F at the S position in GeAsS (Pnna) was studied in HSE06 (remark: further charges may be stable), where its trap level E_t − E_v (+1/-1) equals 1.53 eV and its trap depth E_c − E_t (+1/-1) equals 1.05 eV.
A complex of P at the Si position and As at the Si position in zinc-blende SiGe (F-43m) (modeled as an ordered alloy) was studied in r2SCAN (remark: As_Si–P_Si(+1) can rearrange into a lower defect; As_Si–P_Si can rearrange into a lower defect), where its trap level E_t − E_v (+2/+1) equals 0.61 eV.
Be on B's site in Sr2CaBN3 (P4/mmm) was studied in HSE06, where its trap level E_t − E_v (0/-1) equals 0.00 eV and its trap depth E_c − E_t (0/-1) equals 1.70 eV.
A Si vacancy in YSiSe3 (P21/c) was studied in r2SCAN with HSE06 band edges (remark: further charges may be stable), where its trap level E_t − E_v (-3/-4) equals 2.39 eV and its trap depth E_c − E_t (-3/-4) equals 0.33 eV.
O on F's site in Ba2Ti4O9F2 (C2/m) was studied in r2SCAN with HSE06 band edges (remark: further charges may be stable), where its trap level E_t − E_v (0/-1) equals 1.26 eV and its trap depth E_c − E_t (0/-1) equals 2.85 eV.
A Sb vacancy in cubic potassium antimonide was studied in r2SCAN+rVV10 with HSE06 band edges, where its trap level E_t − E_v (+2/+1) equals 0.69 eV, its trap depth E_c − E_t (+2/+1) equals 0.78 eV, its trap level E_t − E_v (+1/0) equals 1.46 eV and its trap depth E_c − E_t (+1/0) equals 0.01 eV.
Within HSE06, a complex of Y at the Hf position and La at the Hf position in hafnium oxide (Pca21) (remark: the host may rearrange around La_Hf–Y_Hf(+2); the host may rearrange around La_Hf–Y_Hf(+1)) is found to have a trap level E_t − E_v (+2/+1) of 0.42 eV and a trap depth E_c − E_t (+2/+1) of 5.67 eV.
Measurements on Si (Fd-3m) find a defect level above the valence band of 0.046 eV (for B, acceptor, optical ionization energy, photoconductivity and absorption) and a defect level above the valence band of 0.044 eV (for B, acceptor, substitutional). Within r2SCAN with HSE06 band edges, substitutional B in hexagonal diamond silicon is found to have a trap level E_t − E_v (0/-1) of 0.04 eV and a trap depth E_c − E_t (0/-1) of 0.93 eV.
Cr at the Zr position in PZT 25/75 (I4mm) was studied in r2SCAN with HSE06 band edges, where its trap level E_t − E_v (+2/+1) equals 0.36 eV, its trap depth E_c − E_t (+2/+1) equals 2.97 eV, its trap level E_t − E_v (+1/0) equals 0.94 eV, its trap depth E_c − E_t (+1/0) equals 2.39 eV, its trap level E_t − E_v (0/-1) equals 1.19 eV and its trap depth E_c − E_t (0/-1) equals 2.14 eV.
An In vacancy in layered perovskite BaLa2In2O7 was studied in r2SCAN with HSE06 band edges, where its trap level E_t − E_v (0/-2) equals 1.08 eV, its trap depth E_c − E_t (0/-2) equals 3.00 eV, its trap level E_t − E_v (-2/-3) equals 1.22 eV and its trap depth E_c − E_t (-2/-3) equals 2.86 eV.
Within HSE06, interstitial Ag in silver tantalate (R-3c) (remark: further charges may be stable) is found to have a trap level E_t − E_v (+3/+2) of 1.19 eV, a trap depth E_c − E_t (+3/+2) of 2.19 eV, a trap level E_t − E_v (+2/+1) of 1.40 eV and a trap depth E_c − E_t (+2/+1) of 1.98 eV.
O on P's site in Sr5P8 (C2/m) (site 4i at 0.29 0 0.74) was studied in DD-RSH-CAM, where its trap level E_t − E_v (+1/-1) equals 1.50 eV and its trap depth E_c − E_t (+1/-1) equals 0.48 eV.
O vacancy in NbO2 (P21/c) (site 4e at 0.12 0.73 0.4) was studied in HSE06 (remark: further charges may be stable), where its trap level E_t − E_v (+1/0) equals 0.62 eV and its trap depth E_c − E_t (+1/0) equals 0.56 eV.
Interstitial O in Ba4Hf3O10 (I4/mmm) was studied in r2SCAN with HSE06 band edges, where its trap level E_t − E_v (0/-2) equals 2.44 eV and its trap depth E_c − E_t (0/-2) equals 2.75 eV.
Within DD-RSH-CAM, the H interstitial in scheelite-type calcium molybdate (I41/a) is found to have a trap level E_t − E_v (+1/0) of 4.50 eV, a trap depth E_c − E_t (+1/0) of 2.32 eV, a trap level E_t − E_v (0/-1) of 6.42 eV and a trap depth E_c − E_t (0/-1) of 0.39 eV.
Interstitial H in Mg2AsN3 (Cmc21) was studied in HSE06, where its trap level E_t − E_v (+1/-1) equals 3.19 eV and its trap depth E_c − E_t (+1/-1) equals 0.91 eV.